{"compound": "In₂RbK₃Sb₂", "space_group": "Pm, no. 6", "system": "on the lattice of K3RbAg2Sb2", "method": "HSE", "theoretical energy gap [eV]": 0.0}
{"compound": "MgCu2GeTe4", "space_group": "I-42m", "system": "at 4 GPa", "method": "r²SCAN", "theoretical energy gap [eV]": 0.4}
{"compound": "Hg₂Zn₃CdS₅Se", "space_group": "Cm, no. 8", "system": "on the lattice of MgZn3Hg2S5Se", "method": "HSE", "theoretical energy gap [eV]": 1.5}
{"compound": "Lu₂Cl₃I₃", "space_group": "P6̄, no. 174", "method": "HSE", "theoretical energy gap [eV]": 3.0}
{"compound": "zinc-blende ZnS", "space_group": "F-43m", "system": "+1% uniaxial strain along [001]", "method": "r2SCAN+D4", "theoretical energy gap [eV]": 2.7, "experiment": "ZnS (sphalerite, F-43m): band gap = 3.8 eV (p-type)"}
{"compound": "Sn₄Se₇S", "space_group": "R3m, no. 160", "method": "DD-r2SCANH", "theoretical energy gap [eV]": 1.3}
{"compound": "GeSiO₄", "space_group": "Cmmm, no. 65", "method": "GGA-PBEsol", "theoretical energy gap [eV]": 3.1}
{"compound": "LaTlSTe", "space_group": "R3m, no. 160", "method": "HSE", "theoretical energy gap [eV]": 2.1}
{"compound": "KAcTe2", "space_group": "P63/mmc", "method": "DD-PBE0", "theoretical energy gap [eV]": 2.9}
{"compound": "YScIn2N4", "space_group": "P4mm", "system": "+2% biaxial strain in the (001) plane", "method": "r²SCAN", "theoretical energy gap [eV]": 0.9}
{"compound": "CaLa2Cu", "space_group": "R-3m", "method": "HSE", "theoretical energy gap [eV]": 0.0}
{"compound": "GaSrN", "space_group": "P4/nmm, no. 129", "method": "rev-vdW-DF2", "theoretical energy gap [eV]": 0.0}
{"compound": "Mg₂Cd₂SeTe₃", "space_group": "P3m1, no. 156", "system": "+1.5% shear strain between [1-100] and [11-20]", "method": "HSE", "theoretical energy gap [eV]": 2.0}
{"compound": "TlMgO₆I", "space_group": "P312, no. 149", "system": "at 12 GPa", "method": "HSE", "theoretical energy gap [eV]": 2.6}
{"compound": "Ga₂NSb", "space_group": "P4̄m2, no. 115", "method": "GGA-PBEsol", "theoretical energy gap [eV]": 0.0}
{"compound": "TiVGe", "space_group": "I4/mmm", "system": "+0.5% uniaxial strain along [100]", "method": "r2SCAN+SOC", "theoretical energy gap [eV]": 0.0}